Simulation summary

Q: What does PBEsol ΔSCF on HSE06 geometries give for a Si atom (bonded to 3 O at 1.63 to 1.64 Å and 1 Si at 2.38 Å; 1.4 Å from the defect's centre; 2.4 Å into the amorphous SiO2 from the interface) at an O vacancy (charge 0; 2.2 Å into the amorphous SiO2 from the interface) in a stack of SiO2-on-silicon system with (111) substrate orientation (remark: atoms' shifts narrowly missed their lab check; one small model of the interface; the frozen core made Si's shifts 12% too large in test molecules)?
A: The Si 2p BE shift vs. the same atom without the defect is -0.68 eV, the Si 2p ΔBE, initial-state part (with defect minus without, same atom) is -0.27 eV and the screening part of the defect-induced Si 2p core-level shift (same atom, with vs. without the defect) is -0.41 eV.

Task: estimate the r2SCAN ΔSCF on HSE06 geometries result for a Si atom (bonded to 2 O at 1.61 to 1.82 Å and 2 N at 1.71 to 1.73 Å; 2.4 Å from the defect's centre; 1.6 Å into the amorphous SiO2 from the interface at the Si face (0001) of 4H-SiC) at an O vacancy (charge +2; 3.0 Å into the amorphous SiO2 from the interface at the Si face (0001) of 4H-SiC) in a stack of nitrogen-containing SiO2 on the ±(0001) surfaces of 4H-SiC (remark: atoms' shifts narrowly missed their lab check; one small model of the interface; the frozen core made Si's shifts 12% too large in test molecules; includes this model's interface dipole).
Answer: Si 2p XPS chemical shift from the mean binding energy in the defect-free 4H-SiC interior 3.79 eV